First-principles data

Calculations on an O atom (bonded to 2 In and 1 Zn at 1.88 to 2.07 Å) in amorphous InGaZnO$_{4}$ cooled from the melt at 270 K/ps (quenched sample no. 8, free of defects) with LAK on r2SCAN geometries (remark: such values missed their lab check; a learned potential made the glass) yield a quadrupole coupling C_Q of ¹⁷O of 4.60 MHz.